First-principles data

Within r²SCAN, the (10-17) surface of Y4TeS2 (R-3m) is found to have a surface energy of 0.65 J m-2.
Within r2SCAN+rVV10, CuPt-ordered Ga2AsP is found to have a shear modulus of elasticity of 53 GPa and a Young's modulus (Y) of 130 GPa.
Cu9BaGe4 (I4/mcm, #140) was studied in GGA-PBEsol, where its E_form equals -0.19 eV/atom.
Ni in an interstitial position in Cd3HgS4 (P-43m, #215) was studied in the study of a defect (r2SCAN+rVV10, against HSE06's band edges), where its defect formation energy at mid-gap under the most favorable growth conditions equals 1.42 eV and its energy to form the interstitial from its elemental reservoir at a mid-gap Fermi level equals 0.88 eV.
a CuCo2Ge2(013) slab (Pmma, #51) was studied in r²SCAN, where its work function Φ equals 4.70 eV.
Co2ZnSi (Fm-3m) was studied in GGA-PBEsol, where its average volume per atom equals 10.7 A^3/atom.
The (0001) surface of NiCu2 (P-3m1) (no spin) was studied in GGA-PBEsol, where its surface energy equals 1.75 J m-2.
The (110) surface of Fe2CrAl (Fm-3m) was studied in r²SCAN, where its surface energy equals 2.20 J m-2.
Within r²SCAN, a GaNbCo2(111) slab (Fm-3m, #225) is found to have a surface energy of 2.74 J m-2.
Within G0W0 from r2SCAN (with r2SCAN's spin-orbit coupling added), MgZnS2 (P-4m2) is found to have a calculated lowest direct energy gap at the G0W0 level including spin–orbit interaction of 4.46 eV and a calculated direct QP gap minus fundamental QP gap (G_0W_0, SOC included) of 0.00 eV.
Ir2Pr2Li (Immm, #71) was studied in r²SCAN (remark: 4f moments left out), where its magnetic moment per atom equals 0.00 Bohr magnetons per atom.
Interstitial S in La4Bi2O9 (P1) was studied in the study of a defect (r2SCAN, against HSE06's band edges), where its defect formation energy at mid-gap under the most favorable growth conditions equals 0.87 eV and its energy to form the interstitial from its elemental reservoir at a mid-gap Fermi level equals -0.39 eV.
Within r²SCAN, Ga3Hf2Sc (Imm2, #44) is found to have an E_form of -0.61 eV/atom.
Within r2SCAN+rVV10, SC16 GaAs is found to have a magnetic moment per atom of 0.00 Bohr magnetons per atom.
W3B2 (Cmmm) was studied in GGA-PBEsol, where its E_form equals -0.33 eV/atom.
a CuSbTe(100) slab (C2/m, #12) was studied in RPBE, where its RPBE E_ad(CO) equals -0.22 eV, its RPBE E_ad(COOH) equals 0.39 eV and its CO adsorption energy minus COOH adsorption energy using the RPBE functional equals -0.61 eV.